Calculations on tetragonal Au8Ge(110) (I4/mmm, tetragonal) (12.3 Å thick) with HSE03 yield a computed band gap of 0.0 eV.
Calculations on an I-on-Te substitution (I(Te)) in WC-type ZrTe (site fraction 1/18) with DFT (LDA) yield a density of states within about 0.4 eV of the Fermi level of 0.378 states/eV per atom.
With hybrid DFT (HSE06), we obtain for an Y-on-Sc substitution (Y(Sc)) (site 1 of 2) in monoclinic Sc4CaSe5 (C2/m, monoclinic) (site fraction 1/12) a substitution energy of -0.4 eV.
With DFT (r2SCAN), we obtain for a Pb-on-Sb substitution (Pb(Sb)) in rhombohedral Au3Sb2 (R-3m, rhombohedral) (site fraction 1/14) a substitution energy of -0.2 eV.
Calculations on tetragonal CuRh2Mo(100) (I4/mmm, tetragonal) (7.7 Å thick) with DFT (r2SCAN) yield a mean distance to the nearest neighbour of 2.584 Å, a distance between the film's outermost nuclei of 5.795 Å and a shortest distance between two atoms of 2.537 Å.
With PET-OMat-S (machine-learned potential), we obtain for a neutral Te-site vacancy (V(Te)) (site 3 of 4) in orthorhombic Ga4InTe7 (Pmn21, orthorhombic) (supercell size: 24 atoms, reference: pure elements) a formation energy of 1.1 eV.
Calculations on tetragonal AuPt3(110) (P4/mmm, tetragonal) (3.9 Å thick) with EAM (force field) yield a surface energy of 1.2 J/m².
Calculations on a neutral Cl antisite on the Mn site (Cl(Mn)) in cubic perovskite MnCsCl3 (supercell size: 30 atoms, reference: pure elements) with r²SCAN+rVV10 (remark: doubtful: it includes the strain energy of another functional's geometry) yield a formation energy of 4.9 eV.